Computed values

DFT (LDA) run on trigonal HfMoSeTe3 [P3m1] finished: N(E) within ~0.2 eV of EF = 0.318 states/eV per atom
BLYP run on orthorhombic La3Sc [Imm2], -1.2% [010] uniaxial strain (remark: doubtful: the average over energy may be far from the value at the Fermi level itself, and can even change the other way) finished: N(E) within ~0.2 eV of EF = 1.890 states/eV per atom
DFT-PBEsol run on 1T-TaS2, +0.5% [1-100] uniaxial strain finished: N(E) within ~0.2 eV of EF = 0.475 states/eV per atom, Fermi-surface average of vF = 5.516 10⁵ m/s
DFT (LDA) run on orthorhombic Re3Ir5 [Pmm2] finished: N(E) within ~0.2 eV of EF = 0.698 states/eV per atom
DFT (r2SCAN) run on orthorhombic Ni4As3Bi [Pmm2] finished: N(E) within ~0.2 eV of EF = 0.576 states/eV per atom
LAK run on TiNiSi4 [R-3m] finished: N(E) within ~0.2 eV of EF = 0.302 states/eV per atom
DFT-PBE run on Fe3Rh [Fm-3m] finished: N(E) within ~0.2 eV of EF = 0.527 states/eV per atom, Fermi-surface average of vF = 3.370 10⁵ m/s, electron spin polarization in an energy window around EF = -13.92 %, maximum local spin moment = 2.842 Bohr magnetons
DFT-PBEsol run on trigonal Nb3Co2NiSi3 [P3m1], constrained to the V3Co2NiSi3 lattice finished: N(E) within ~0.2 eV of EF = 0.508 states/eV per atom
DFT-PBE run on hexagonal Ca3HfCAs2 [P-6m2] (remark: doubtful) finished: N(E) within ~0.2 eV of EF = 0.353 states/eV per atom
SCAN run on rhombohedral HfVSe4 [R-3m] (remark: doubtful) finished: N(E) within ~0.2 eV of EF = 0.158 states/eV per atom, electron spin polarization in an energy window around EF = 1.75 %
PW91 run on monoclinic Ag2Ni3Sn2 [C2/m], -3.6% (001) biaxial strain, out-of-plane dimension fixed finished: N(E) within ~0.2 eV of EF = 0.564 states/eV per atom
DFT-PBE run on tetragonal NbTa [P4/mmm], constrained to the HfTa lattice finished: N(E) within ~0.2 eV of EF = 1.488 states/eV per atom, Fermi-surface average of vF = 4.372 10⁵ m/s
LAK run on rhombohedral TaMo [R-3m], +4.5% (0001) biaxial strain, out-of-plane dimension fixed finished: N(E) within ~0.2 eV of EF = 0.890 states/eV per atom
DFT-PBEsol run on MoRuN2 [P3m1], at 20 GPa finished: N(E) within ~0.2 eV of EF = 0.693 states/eV per atom
LDA+SOC run on tetragonal WSi2, -0.75% (100) biaxial strain finished: N(E) within ~0.2 eV of EF = 0.090 states/eV per atom
DFT (r2SCAN) run on orthorhombic Ag2InSn [Cmmm], -1% (010) biaxial strain (remark: doubtful) finished: N(E) within ~0.2 eV of EF = 0.268 states/eV per atom